Relaxed structures from a DFT study of an O vacancy holding one H in amorphous In-Si oxide (In:Si = 14:1)

They can include metastable forms and reference structures, such as a clean host or a free molecule. Learned potentials proposed many of the starting structures, and made any amorphous part.

A periodic cell (HIn56O91Si4, charge -1), relaxed in HSE06:
152
Lattice="12.6699 0 0 0 12.6699 0 0 0 12.6699" pbc="T T T"
O 6.076 9.78 0.018
In 10.81 3.806 0.098
O 8.613 11.018 0.136
In 1.579 3.721 0.169
In 2.934 7.453 0.154
In 5.068 4.442 0.308
O 10.853 1.786 0.467
O 12.52 4.88 0.646
O 8.342 7.169 0.645
O 3.246 10.296 0.728
O 7.896 1.741 0.933
In 7.974 9.172 0.889
O 6.973 4.328 1.015
O 4.052 6.032 1.2
O 12.502 9.937 1.269
O 4.855 2.673 1.419
In 10.712 11.22 1.473
In 1.484 11.166 1.631
O 12.546 12.601 1.709
In 4.959 10.004 1.84
O 1.753 7.428 1.906
In 12.411 7.988 1.893
O 1.608 2.815 2.003
O 9.776 4.21 1.961
In 8.117 5.555 2.032
In 9.825 1.778 2.288
In 6.676 2.616 2.43
O 9.647 9.584 2.352
O 2.63 0.27 2.565
O 6.903 9.727 2.62
O 11.003 6.742 2.658
O 9.595 12.392 2.709
In 3.433 2.318 2.816
In 3.229 6.383 3.044
In 0.476 1.358 3.145
O 4.504 8.209 3.079
O 4.938 11.69 3.112
In 11.423 4.756 3.272
O 11.518 2.621 3.375
O 2.579 10.554 3.447
O 7.914 6.932 3.48
Si 3.429 11.952 3.584
O 3.557 4.399 3.728
In 9.696 7.954 3.723
In 8.365 10.948 3.699
O 6.916 4.26 3.752
O 8.428 2.005 3.859
O 12.552 8.995 3.869
O 5.226 1.922 3.981
O 0.543 5.549 4.116
In 6.461 8.201 4.181
O 0.495 12.325 4.551
O 1.879 2.1 4.674
In 3.337 9.082 4.704
O 8.275 9.196 4.907
In 5.259 3.808 5.031
In 8.62 3.756 5
In 1.798 4.151 5.006
O 10.099 5.154 4.966
O 7.376 12.262 5.013
O 2.709 7.087 5.077
In 0.417 7.446 5.12
In 12.186 10.651 5.119
O 3.489 12.455 5.127
O 5.276 9.483 5.316
O 10.051 11.367 5.309
In 5.509 0.312 5.424
O 10.693 8.005 5.512
In 9.074 0.619 5.617
O 5.753 6.638 5.722
O 1.552 9.457 5.939
In 1.605 0.442 6.141
O 9.911 2.411 6.157
O 3.577 4.549 6.324
O 6.988 4.298 6.356
In 9.588 9.604 6.537
O 5.161 2.142 6.608
O 0.601 3.885 6.678
In 10.309 6.313 6.733
Si 6.73 5.854 6.817
In 3.902 6.603 6.945
O 12.588 6.884 7.025
O 8.114 6.614 7.108
O 11.674 10.208 7.147
O 12.354 0.594 7.154
In 11.646 2.642 7.231
In 5.753 9.614 7.27
O 5.492 11.699 7.327
O 3.635 8.84 7.384
Si 2.258 9.762 7.379
O 2.429 11.354 7.49
O 8.045 0.919 7.613
In 3.451 3.078 7.738
O 7.889 9.975 7.698
O 2.526 1.275 7.841
O 10.928 4.787 8.082
O 5.72 5.836 8.088
O 10.046 8.024 8.108
In 6.508 2.315 8.176
In 0.556 5.253 8.273
In 12.04 8.451 8.497
O 1.374 9.23 8.63
In 11.755 11.776 8.586
In 7.319 11.903 8.56
O 2.769 6.263 8.657
In 3.913 12.386 8.673
H 12.371 2.75 8.919
O 7.767 3.666 9.01
In 8.134 7.999 8.964
O 6.097 8.456 8.974
O 1.937 3.774 9.17
O 9.67 11.968 9.19
O 4.801 3.406 9.287
O 5.692 0.767 9.354
In 9.537 1.428 9.489
In 1.227 1.779 9.723
In 9.624 4.379 9.689
O 0.224 6.814 9.665
In 6.507 4.985 9.932
In 2.287 7.886 9.892
O 11.598 9.962 9.927
O 4.031 10.748 10.028
O 12.483 0.295 10.072
O 8.34 6.134 10.093
In 3.361 4.859 10.309
O 2.994 0.719 10.418
O 7.163 10.932 10.353
In 5.495 9.411 10.709
O 8.86 8.747 10.834
In 9.548 10.687 10.844
In 4.721 1.816 11.049
O 3.921 8.093 11.128
O 8.121 1.007 11.16
O 10.803 5.334 11.212
O 5.104 5.59 11.199
O 6.406 2.945 11.561
O 0.566 2.379 11.65
O 8.989 3.472 11.691
O 2.005 5.691 11.745
In 12.669 6.373 11.72
In 9.584 7.016 11.705
O 1.281 8.333 11.7
In 3.299 11.661 11.742
In 12.596 9.899 11.769
O 3.458 3.373 11.872
Si 7.85 2.375 12.074
O 11.101 11.444 12.116
In 6.96 12.066 12.098
In 12.353 0.559 12.226
O 1.256 11.625 12.176
O 5.057 0.081 12.277
O 11.409 7.867 12.492

A periodic cell (In56O92Si4), relaxed in r2SCAN:
152
Lattice="12.6699 0 0 0 12.6699 0 0 0 12.6699" pbc="T T T"
In 10.901 3.727 0.061
O 6.1 9.783 0.05
In 1.604 3.763 0.219
O 8.659 10.97 0.181
In 2.972 7.652 0.26
In 5.07 4.48 0.364
O 10.849 1.72 0.5
O 8.332 7.11 0.647
O 3.241 10.075 0.744
O 12.517 4.889 0.781
In 7.999 9.116 0.927
O 7.897 1.695 0.95
O 7.009 4.277 1.015
O 4.044 6.08 1.213
O 12.454 9.928 1.266
O 4.856 2.662 1.41
In 10.671 11.228 1.476
In 1.456 11.096 1.683
O 12.529 12.565 1.761
O 9.795 4.133 1.938
In 12.371 7.981 1.902
In 4.976 9.965 1.896
O 1.589 2.801 2.037
In 8.162 5.511 2.045
O 1.724 7.433 1.959
In 9.828 1.78 2.317
O 9.653 9.555 2.394
In 6.674 2.585 2.454
O 2.611 0.238 2.574
O 10.961 6.716 2.644
O 6.911 9.675 2.661
In 3.428 2.289 2.819
O 9.566 12.388 2.759
In 3.192 6.343 3.068
O 4.498 8.166 3.117
In 0.47 1.323 3.193
In 11.476 4.732 3.19
O 4.924 11.668 3.153
O 11.517 2.598 3.448
O 7.914 6.879 3.51
O 2.563 10.526 3.461
Si 3.403 11.931 3.613
O 3.546 4.36 3.748
In 8.365 10.899 3.739
O 6.882 4.262 3.784
In 9.691 7.917 3.768
O 12.613 9 3.839
O 8.398 2.002 3.87
O 5.224 1.877 3.977
O 0.556 5.528 4.142
In 6.455 8.135 4.222
O 0.472 12.328 4.632
O 1.895 2.074 4.718
In 3.329 9.059 4.733
O 10.12 5.173 4.931
In 8.615 3.781 4.999
In 1.775 4.118 5.049
O 8.269 9.139 4.972
In 5.229 3.77 5.053
O 2.718 7.058 5.118
In 0.456 7.454 5.116
In 12.19 10.607 5.131
O 7.367 12.214 5.061
O 3.45 12.422 5.158
O 5.281 9.468 5.32
O 10.047 11.355 5.32
In 5.481 0.255 5.415
O 10.768 8.071 5.517
In 9.072 0.618 5.567
O 5.767 6.584 5.832
O 1.538 9.456 5.968
In 1.587 0.457 6.215
O 9.815 2.429 6.193
O 6.981 4.194 6.436
O 3.554 4.547 6.362
O 5.059 2.103 6.593
In 9.59 9.635 6.586
In 10.351 6.351 6.687
O 0.656 3.794 6.812
Si 6.75 5.765 6.908
In 3.915 6.587 6.988
O 12.652 6.927 7.038
O 8.156 6.517 7.133
O 11.688 10.264 7.193
O 12.369 0.755 7.278
In 11.549 2.73 7.254
In 5.748 9.565 7.281
O 5.451 11.662 7.33
O 3.623 8.824 7.41
Si 2.247 9.762 7.414
O 2.412 11.357 7.527
O 8.011 0.891 7.628
O 7.874 9.958 7.743
In 3.372 3.084 7.781
O 2.521 1.251 7.945
O 11.035 4.877 8.016
In 6.443 2.338 8.1
O 10.047 8.026 8.106
O 5.804 5.709 8.216
In 0.604 5.316 8.296
In 12.046 8.478 8.514
In 7.234 11.86 8.57
In 11.764 11.851 8.628
O 2.775 6.214 8.696
O 1.38 9.243 8.683
In 3.914 12.365 8.716
In 8.131 7.914 8.968
O 6.088 8.377 8.969
O 7.951 3.359 9.107
O 9.683 12.017 9.204
O 10.812 2.553 9.27
O 4.796 3.357 9.309
O 1.853 3.729 9.269
O 5.725 0.751 9.368
In 9.172 1.388 9.432
In 9.796 4.411 9.662
O 0.241 6.855 9.709
In 1.321 1.739 9.859
In 2.3 7.878 9.936
O 11.55 9.974 9.942
In 6.623 4.773 10.046
O 12.655 0.219 10.139
O 8.394 6.024 10.09
O 4.076 10.705 10.055
In 3.399 4.866 10.361
O 7.205 10.906 10.394
O 3.052 0.669 10.517
In 5.547 9.348 10.727
O 8.826 8.694 10.845
In 9.538 10.658 10.833
In 4.761 1.786 11.118
O 3.963 8.038 11.142
O 8.131 0.954 11.211
O 5.188 5.549 11.219
O 10.886 5.323 11.251
O 6.466 2.94 11.548
O 0.503 2.44 11.703
O 9.069 3.387 11.653
In 9.606 6.976 11.722
O 1.299 8.364 11.743
O 2.023 5.691 11.792
In 0.044 6.391 11.783
In 12.58 9.91 11.773
In 3.339 11.576 11.799
O 3.47 3.355 11.893
Si 7.898 2.352 12.107
O 11.1 11.467 12.108
In 6.972 11.993 12.186
In 12.377 0.545 12.277
O 1.306 11.604 12.26
O 5.075 0.037 12.361
O 11.4 7.879 12.495

A periodic cell (HIn56O91Si4, charge +1), relaxed in r2SCAN:
152
Lattice="12.6699 0 0 0 12.6699 0 0 0 12.6699" pbc="T T T"
In 1.488 3.785 0.095
In 10.794 3.847 0.179
In 2.765 7.788 0.166
In 0.181 0.865 0.343
In 4.896 4.567 0.391
O 8.298 6.975 0.724
In 8.1 9.022 0.737
O 3.232 9.953 0.704
O 11.012 1.887 0.816
O 12.35 10.037 0.838
O 12.489 4.807 0.961
O 7.82 1.815 1.052
O 6.81 4.353 1.085
O 3.664 6.077 1.117
In 10.65 11.284 1.224
O 4.71 2.673 1.354
O 1.386 2.343 1.704
In 12.151 8.164 1.737
In 5.03 9.713 1.788
In 1.401 10.809 1.833
O 1.552 7.714 1.887
O 9.806 4.163 2.113
In 8.058 5.442 2.165
O 9.74 9.488 2.227
O 12.522 12.387 2.192
In 9.607 1.735 2.28
In 6.494 2.611 2.451
O 6.995 9.407 2.519
O 9.426 12.327 2.495
O 2.688 0.174 2.628
In 3.326 2.221 2.755
O 5.065 11.542 2.761
In 2.908 6.384 3.003
O 11.23 6.823 3.005
In 11.675 4.777 3.078
O 4.509 8.048 3.099
Si 3.666 11.853 3.449
In 0.461 1.272 3.471
O 2.705 10.496 3.473
In 8.317 10.831 3.535
O 3.524 4.35 3.619
O 8.04 6.718 3.738
In 9.677 7.978 3.738
O 12.617 9.266 3.67
O 6.887 4.227 3.808
O 8.423 1.989 3.914
O 0.804 5.606 3.945
O 5.22 1.871 3.986
O 11.873 2.847 4.045
In 6.475 8.019 4.199
O 2.11 2.071 4.65
In 3.403 9.014 4.75
O 7.343 12.129 4.768
In 0.31 7.53 4.948
O 8.268 9.163 4.893
In 5.164 3.759 5.04
In 1.891 4.168 4.997
O 3.822 12.278 5.02
In 8.56 3.755 5.064
O 2.662 7.087 5.095
In 12.178 10.706 5.107
O 0.378 12.566 5.142
O 10.325 4.907 5.2
O 10.071 11.38 5.199
O 5.367 9.423 5.279
In 8.979 0.549 5.497
O 10.778 8.128 5.497
In 5.716 0.357 5.615
O 5.739 6.539 5.776
O 1.474 9.494 5.891
In 2.146 0.341 6.071
In 11.491 3.241 6.211
O 9.698 2.327 6.308
O 3.569 4.561 6.345
O 6.923 4.176 6.438
In 9.55 9.677 6.51
O 4.948 2.154 6.632
O 0.712 3.885 6.656
In 10.357 6.362 6.755
Si 6.702 5.753 6.881
O 12.559 6.863 6.923
In 3.881 6.606 6.963
O 7.512 0.841 7.064
O 8.129 6.493 7.088
In 5.855 9.649 7.228
O 11.61 10.318 7.172
O 3.599 8.807 7.313
Si 2.235 9.759 7.315
O 2.577 11.325 7.413
O 5.468 11.668 7.422
O 7.947 10.102 7.74
In 3.32 3.093 7.802
O 2.512 1.201 7.911
O 11.012 4.661 8.046
O 12.126 1.311 8.086
In 6.451 2.367 8.097
O 9.993 8.033 8.099
O 5.758 5.765 8.192
In 0.541 5.253 8.276
In 12.001 8.514 8.447
H 11.364 1.742 8.514
O 1.323 9.295 8.577
In 11.66 11.835 8.604
In 7.362 12.074 8.589
O 2.695 6.221 8.657
In 3.959 12.329 8.807
In 8.078 7.749 8.941
O 6.101 8.406 8.888
O 7.831 3.46 9.093
O 1.774 3.672 9.223
O 4.732 3.392 9.335
O 9.639 12.13 9.3
O 5.77 0.797 9.403
O 0.145 6.893 9.578
In 1.197 1.507 9.728
In 9.727 4.082 9.662
In 2.217 7.925 9.849
O 0.545 12.128 9.89
In 6.522 4.781 10.039
O 8.392 5.901 10.043
O 11.371 9.941 9.984
O 4.022 10.713 10.169
In 3.302 4.902 10.321
O 7.187 10.898 10.3
O 3.058 0.692 10.522
In 9.36 10.4 10.552
In 5.487 9.302 10.659
In 10.249 1.059 10.798
O 8.617 8.496 10.905
In 4.709 1.849 11.106
O 3.874 8.003 11.07
O 10.895 5.166 11.177
O 5.1 5.573 11.217
O 8.169 0.935 11.412
In 0.169 10.583 11.402
O 0.448 2.338 11.549
O 6.402 2.954 11.579
In 12.58 6.536 11.626
O 1.128 8.594 11.551
O 1.798 5.719 11.676
In 9.439 6.714 11.706
O 8.973 3.435 11.829
O 3.367 3.433 11.881
In 3.443 11.657 11.944
O 11.301 12.201 12.03
In 7 11.918 12.12
Si 7.79 2.366 12.166
O 5.161 0.103 12.357
O 11.146 7.566 12.627
O 6.167 9.781 12.615
O 8.85 10.859 12.603
O 1.492 11.878 12.607

A periodic cell (HIn56O91Si4, charge +1), relaxed in HSE06:
152
Lattice="12.6699 0 0 0 12.6699 0 0 0 12.6699" pbc="T T T"
In 1.474 3.735 0.066
In 10.756 3.845 0.186
In 2.759 7.841 0.186
In 0.139 0.857 0.336
In 4.844 4.603 0.365
O 8.31 6.992 0.705
O 3.241 9.985 0.706
In 8.094 9.026 0.757
O 11.005 1.908 0.856
O 12.483 4.764 0.936
O 12.381 10.054 0.88
O 7.788 1.873 1.079
O 6.73 4.432 1.113
O 3.652 6.125 1.109
In 10.64 11.26 1.213
O 4.653 2.729 1.356
O 1.382 2.339 1.702
In 12.168 8.178 1.757
In 5.035 9.734 1.779
In 1.428 10.896 1.827
O 1.551 7.713 1.897
O 9.803 4.215 2.097
In 8.06 5.46 2.142
O 9.742 9.481 2.222
O 12.53 12.421 2.194
In 9.565 1.698 2.26
In 6.431 2.684 2.415
O 6.993 9.445 2.512
O 9.415 12.299 2.468
O 2.714 0.177 2.616
In 3.306 2.231 2.764
O 5.068 11.534 2.783
In 11.701 4.8 3.016
In 2.908 6.391 3
O 11.225 6.831 2.996
O 4.511 8.081 3.086
In 0.447 1.304 3.47
O 2.695 10.516 3.479
In 8.307 10.849 3.541
Si 3.671 11.859 3.456
O 3.513 4.368 3.631
O 8.009 6.763 3.682
In 9.672 7.978 3.733
O 12.573 9.233 3.743
O 6.911 4.203 3.817
O 5.215 1.9 3.969
O 8.52 1.978 3.955
O 11.924 2.92 4.04
O 0.8 5.621 3.954
In 6.468 8.047 4.188
O 2.098 2.074 4.645
In 3.395 9.014 4.733
O 7.362 12.169 4.767
O 8.271 9.186 4.869
In 5.172 3.764 5.041
In 1.881 4.169 4.993
In 0.294 7.515 4.969
O 3.831 12.304 5.019
In 8.555 3.735 5.082
O 2.682 7.087 5.087
In 12.18 10.71 5.134
O 0.4 12.552 5.113
O 10.267 4.931 5.228
O 10.085 11.391 5.227
O 5.347 9.399 5.298
In 9.009 0.554 5.531
O 10.722 8.095 5.513
In 5.73 0.367 5.604
O 5.733 6.542 5.773
O 1.512 9.48 5.898
In 2.143 0.319 6.066
In 11.465 3.335 6.152
O 9.743 2.326 6.339
O 3.566 4.535 6.343
O 6.927 4.197 6.432
In 9.548 9.669 6.5
O 5.001 2.153 6.625
O 0.677 3.924 6.636
In 10.329 6.373 6.779
Si 6.692 5.765 6.879
O 12.541 6.87 6.931
In 3.872 6.59 6.952
O 7.545 0.829 7.09
O 8.109 6.513 7.106
In 5.848 9.638 7.234
O 11.614 10.302 7.186
O 3.616 8.782 7.344
Si 2.258 9.733 7.326
O 2.592 11.302 7.421
O 5.478 11.66 7.409
O 7.938 10.107 7.697
In 3.346 3.065 7.792
O 2.545 1.18 7.884
In 6.472 2.341 8.115
O 10.996 4.688 8.065
O 9.991 8.041 8.114
O 12.199 1.206 8.154
O 5.742 5.772 8.182
In 0.534 5.248 8.274
H 11.425 1.703 8.453
In 12.001 8.498 8.459
O 2.685 6.205 8.648
O 1.333 9.256 8.573
In 7.366 12.04 8.569
In 11.686 11.779 8.655
In 3.98 12.314 8.795
O 6.128 8.429 8.907
In 8.084 7.743 8.955
O 7.818 3.477 9.096
O 1.779 3.641 9.18
O 4.741 3.368 9.319
O 9.667 12.1 9.315
O 5.785 0.778 9.398
O 0.144 6.875 9.586
In 1.21 1.454 9.72
In 9.712 4.091 9.669
In 2.206 7.889 9.856
O 0.583 12.061 9.919
In 6.506 4.795 10.022
O 11.387 9.918 10.011
O 8.374 5.905 10.063
O 4.056 10.732 10.182
In 3.27 4.858 10.295
O 7.211 10.893 10.285
O 3.081 0.686 10.492
In 9.375 10.397 10.566
In 5.469 9.287 10.663
In 10.229 1.066 10.759
O 8.658 8.494 10.884
In 4.718 1.847 11.087
O 3.848 8.019 11.081
O 10.868 5.166 11.191
O 5.057 5.55 11.176
In 0.18 10.563 11.428
O 8.171 0.929 11.463
O 0.469 2.284 11.533
O 6.393 2.95 11.588
O 1.766 5.644 11.65
In 12.584 6.503 11.633
O 1.133 8.576 11.56
In 9.458 6.735 11.705
O 8.945 3.446 11.844
O 3.36 3.41 11.858
In 3.442 11.677 11.928
O 11.291 12.191 12.042
In 6.989 11.901 12.084
Si 7.778 2.37 12.174
O 5.166 0.1 12.344
O 11.183 7.546 12.645
O 6.167 9.77 12.604
O 8.837 10.839 12.598
O 1.5 11.898 12.602

A periodic cell (HIn56O91Si4, charge +1), relaxed in r2SCAN:
152
Lattice="12.6699 0 0 0 12.6699 0 0 0 12.6699" pbc="T T T"
O 6.092 9.805 0.049
In 10.815 3.828 0.126
In 1.592 3.785 0.216
In 2.962 7.569 0.216
O 8.68 11.003 0.175
In 5.069 4.454 0.322
O 10.862 1.803 0.517
O 12.511 4.912 0.731
O 8.31 7.129 0.654
O 3.219 10.15 0.746
O 7.835 1.6 0.793
In 7.976 9.144 0.899
O 7.017 4.236 0.952
O 4.029 6.025 1.205
O 12.458 9.94 1.249
O 4.849 2.624 1.337
In 10.652 11.208 1.449
In 1.462 11.108 1.658
O 12.525 12.568 1.8
O 1.726 7.432 1.923
In 12.373 7.979 1.885
In 4.966 9.978 1.879
O 1.58 2.786 2.012
O 9.752 4.144 1.992
In 8.077 5.511 2.033
In 9.856 1.769 2.334
In 6.677 2.535 2.371
O 9.643 9.546 2.37
O 2.589 0.247 2.584
O 10.964 6.704 2.627
O 6.901 9.677 2.647
O 9.582 12.383 2.748
In 3.435 2.286 2.773
In 3.186 6.35 3.055
O 4.483 8.173 3.088
In 0.485 1.331 3.227
In 11.448 4.738 3.246
O 4.898 11.668 3.153
O 11.524 2.602 3.475
O 7.907 6.851 3.531
O 2.525 10.535 3.469
Si 3.381 11.93 3.618
O 6.862 4.245 3.694
O 3.542 4.351 3.708
In 9.681 7.901 3.741
In 8.361 10.887 3.715
O 8.358 1.987 3.796
O 12.573 8.977 3.827
O 5.219 1.872 3.933
O 0.552 5.534 4.126
In 6.444 8.141 4.201
O 1.897 2.078 4.736
In 3.323 9.059 4.715
O 0.446 12.35 4.665
In 8.569 3.779 4.928
O 8.262 9.133 4.943
In 5.227 3.767 4.999
In 1.784 4.13 5.019
O 10.137 5.106 4.993
O 7.348 12.198 5.02
O 2.698 7.06 5.103
In 0.421 7.444 5.124
In 12.176 10.605 5.074
O 3.44 12.422 5.165
O 5.272 9.482 5.304
O 10.04 11.339 5.314
In 5.477 0.257 5.391
In 9.034 0.59 5.542
O 10.731 7.999 5.511
O 5.762 6.622 5.773
O 1.525 9.447 5.947
O 9.782 2.41 6.099
In 1.599 0.452 6.225
O 3.541 4.558 6.323
O 6.952 4.233 6.354
O 5.074 2.108 6.568
In 9.58 9.58 6.551
In 10.337 6.289 6.732
O 0.618 3.807 6.76
Si 6.734 5.795 6.849
In 3.911 6.6 6.964
O 12.575 6.853 7.032
In 11.531 2.732 7.083
O 8.144 6.522 7.133
O 11.683 10.184 7.124
O 12.343 0.763 7.298
In 5.762 9.581 7.263
O 5.487 11.675 7.324
O 3.62 8.841 7.396
Si 2.236 9.761 7.387
O 2.383 11.362 7.527
O 8.013 0.923 7.599
In 3.404 3.078 7.719
O 7.894 9.953 7.739
O 2.517 1.258 7.967
In 6.442 2.329 8.114
O 10.998 4.672 8.103
O 5.745 5.758 8.135
O 10.059 7.972 8.129
In 0.605 5.294 8.292
In 12.044 8.453 8.516
In 11.692 11.774 8.495
O 1.365 9.228 8.648
In 7.289 11.896 8.584
O 2.754 6.237 8.674
In 3.94 12.338 8.692
O 7.872 3.525 9.012
In 8.127 7.965 8.968
O 6.083 8.409 8.972
O 9.674 12.001 9.13
O 1.853 3.75 9.22
In 9.396 1.502 9.255
O 4.771 3.384 9.274
O 5.697 0.761 9.355
In 9.656 4.453 9.717
O 0.228 6.841 9.689
H 11.756 1.15 9.889
In 1.487 1.795 9.912
In 2.334 7.916 9.911
O 11.604 10.05 9.893
O 12.441 0.465 10.048
In 6.54 4.862 9.972
O 4.05 10.692 10.038
O 8.334 6.1 10.116
In 3.372 4.874 10.325
O 7.212 10.955 10.412
O 3.068 0.623 10.513
In 5.564 9.392 10.728
O 8.855 8.755 10.838
In 9.537 10.725 10.821
O 8.175 1.009 11.017
In 4.772 1.781 11.112
O 3.972 8.07 11.149
O 10.84 5.356 11.242
O 5.133 5.572 11.209
O 6.462 2.963 11.456
O 9.058 3.432 11.635
O 0.538 2.408 11.677
In 9.586 7.03 11.728
O 1.3 8.375 11.707
O 3.427 3.332 11.833
O 2.014 5.697 11.776
In 0.028 6.41 11.751
In 12.579 9.92 11.762
In 3.361 11.565 11.802
Si 7.891 2.34 11.978
O 11.129 11.532 12.084
O 1.278 11.668 12.193
In 7.037 12.114 12.187
O 5.094 0.042 12.336
In 12.406 0.592 12.416
O 11.402 7.913 12.474

A periodic cell (HIn56O91Si4, charge +1), relaxed in HSE06:
152
Lattice="12.6699 0 0 0 12.6699 0 0 0 12.6699" pbc="T T T"
O 6.081 9.792 0.041
In 10.794 3.851 0.14
O 8.663 10.996 0.145
In 1.59 3.74 0.194
In 2.941 7.429 0.17
In 5.073 4.432 0.301
O 10.885 1.829 0.512
O 12.532 4.886 0.639
O 8.325 7.169 0.646
O 7.894 1.682 0.842
O 3.239 10.286 0.776
In 7.961 9.167 0.912
O 6.999 4.282 0.97
O 4.033 5.983 1.211
O 12.489 9.943 1.266
O 4.858 2.643 1.366
In 10.673 11.195 1.457
In 1.476 11.148 1.654
O 12.539 12.581 1.797
O 1.746 7.397 1.908
In 12.409 7.982 1.893
In 4.961 10.002 1.878
O 1.595 2.779 2.003
O 9.756 4.208 1.985
In 8.075 5.546 2.018
In 9.837 1.762 2.304
In 6.681 2.576 2.381
O 9.637 9.561 2.363
O 2.595 0.263 2.613
O 6.893 9.716 2.642
O 11.01 6.724 2.665
O 9.588 12.376 2.723
In 3.438 2.299 2.778
In 3.218 6.352 3.056
O 4.491 8.188 3.08
In 0.474 1.351 3.224
O 4.887 11.662 3.197
In 11.402 4.745 3.307
O 11.506 2.611 3.425
O 7.903 6.896 3.492
O 2.512 10.549 3.491
Si 3.37 11.938 3.643
O 6.862 4.25 3.716
O 3.527 4.359 3.735
In 9.685 7.92 3.722
In 8.363 10.911 3.709
O 8.373 2 3.788
O 5.209 1.892 3.944
O 12.569 8.969 3.86
O 0.517 5.513 4.172
In 6.448 8.168 4.194
O 1.853 2.087 4.746
In 3.321 9.057 4.701
O 0.43 12.358 4.677
In 8.553 3.762 4.944
O 8.264 9.159 4.914
In 5.225 3.774 5.005
In 1.767 4.126 5.042
O 10.094 5.103 5.012
O 7.352 12.232 5.008
O 2.7 7.061 5.087
In 0.418 7.43 5.13
In 12.188 10.608 5.087
O 3.436 12.445 5.183
O 5.257 9.443 5.326
O 10.04 11.348 5.315
In 5.475 0.269 5.376
In 9.042 0.589 5.547
O 10.693 7.988 5.507
O 5.752 6.618 5.762
O 1.551 9.432 5.954
O 9.792 2.395 6.091
In 1.584 0.461 6.224
O 3.526 4.538 6.336
O 6.949 4.248 6.354
In 9.578 9.574 6.527
O 5.112 2.11 6.576
In 10.32 6.292 6.737
O 0.562 3.812 6.766
Si 6.724 5.807 6.84
In 3.901 6.587 6.955
O 12.558 6.853 7.029
In 11.499 2.718 7.145
O 8.127 6.537 7.138
O 11.678 10.187 7.122
O 12.344 0.756 7.318
In 5.754 9.57 7.273
O 5.496 11.658 7.324
O 3.629 8.813 7.421
Si 2.252 9.739 7.395
O 2.4 11.336 7.541
O 8.031 0.907 7.629
In 3.433 3.049 7.718
O 7.896 9.946 7.708
O 2.533 1.243 7.948
In 6.462 2.31 8.13
O 10.956 4.678 8.116
O 5.726 5.774 8.12
O 10.061 7.978 8.116
In 0.599 5.287 8.278
In 12.039 8.451 8.516
In 11.695 11.763 8.501
O 1.369 9.192 8.639
In 7.295 11.87 8.561
O 2.743 6.217 8.665
In 3.951 12.317 8.687
O 7.843 3.545 9.026
In 8.138 7.98 8.964
O 6.104 8.43 8.987
O 1.857 3.72 9.196
O 9.694 11.989 9.161
O 5.7 0.751 9.344
In 9.398 1.478 9.293
O 4.778 3.373 9.27
In 9.623 4.472 9.726
O 0.214 6.818 9.676
H 11.775 1.144 9.87
In 1.499 1.768 9.891
In 6.524 4.898 9.946
In 2.317 7.883 9.906
O 11.646 10.047 9.902
O 12.447 0.458 10.036
O 8.312 6.119 10.116
O 4.06 10.707 10.064
In 3.361 4.834 10.305
O 7.21 10.93 10.376
O 3.09 0.627 10.49
In 5.532 9.376 10.733
O 8.913 8.758 10.798
In 9.564 10.716 10.831
O 8.167 1.007 11.057
In 4.792 1.78 11.085
O 10.799 5.377 11.246
O 5.107 5.545 11.19
O 3.942 8.064 11.152
O 6.463 2.958 11.489
O 9.065 3.427 11.625
O 0.585 2.35 11.665
O 2.012 5.674 11.739
In 0.013 6.392 11.731
In 9.594 7.058 11.731
O 1.297 8.343 11.704
O 3.436 3.316 11.829
In 12.608 9.913 11.776
In 3.362 11.603 11.801
Si 7.897 2.351 12.003
O 11.138 11.509 12.106
In 7.022 12.075 12.121
O 1.271 11.67 12.178
O 5.117 0.06 12.314
In 12.399 0.585 12.413
O 11.424 7.899 12.494
